S on P's site at the In core of the 30° Shockley partial in InP [F-43m] (Burgers vector 1/6⟨112⟩, line along ⟨110⟩, glide plane (111), core structure: glide set, with its core atoms paired along the line, one defect per 16.7 Å of line) was studied in HSE06 on r2SCAN geometries (remark: the same calculation in r2SCAN missed its lab check in Si; includes the potential of a charged line, which depends on the cell), where its segregation energy to the dislocation for charge state +1, sign chosen so that positive means attraction equals 0.38 eV.

Within HSE06 on r2SCAN geometries, arsenic on the silicon sublattice at the Si-core Lomer dislocation in SiC [F-43m] (Burgers vector 1/2⟨110⟩, line along ⟨110⟩, glide plane (001), core structure: 5/7 ring, one defect per 12.3 Å of line) (remark: the same calculation in r2SCAN missed its lab check in Si; the crystal between the cell's cores is strongly sheared) is found to have a segregation energy to the dislocation for charge state +1, sign chosen so that positive means attraction of 0.73 eV.

Within HSE06 on r2SCAN geometries, interstitial Cu atom at the Ga-type core of a perfect 60-degree dislocation in GaAs [F-43m] (Burgers vector 1/2⟨110⟩, line along ⟨110⟩, glide plane (111), core structure: glide set, with a 5/7 ring and a single period, one defect per 16.0 Å of line) (remark: the same calculation in r2SCAN missed its lab check in Si; includes the potential of a charged line, which depends on the cell) is found to have a segregation energy from the bulk (charge state +1) to the dislocation core (charge state -1), Fermi level at mid-gap, sign chosen so that positive means attraction of 0.40 eV and a segregation energy to the dislocation for charge state +1, sign chosen so that positive means attraction of 0.21 eV.

Interstitial He at the perfect screw dislocation in Si [Fd-3m] (Burgers vector 1/2⟨110⟩, line along ⟨110⟩, core structure: glide set, reconstructed with a double period, one defect per 15.4 Å of line) was studied in dielectric-dependent r2SCAN hybrid on r2SCAN geometries (remark: the same calculation in r2SCAN missed its lab check; the clean core has a lower form, which was corrected for), where its segregation energy to the dislocation for charge state 0, sign chosen so that positive means attraction equals 0.65 eV.

Substitutional Sc on the Ga site at a pure-edge threading dislocation (b = a) in GaN [P6_3mc] (Burgers vector 1/3⟨11-20⟩, line along [0001], glide plane (1-100), core structure: 8 ring, one defect per 10.4 Å of line) was studied in DFT-r2SCAN (remark: this method missed its lab check in Si; the clean core has a lower form, which was corrected for; the core shifts or is rebuilt, so it depends on the defects' spacing), where its segregation energy to the dislocation for charge state 0, sign chosen so that positive means attraction equals 1.80 eV.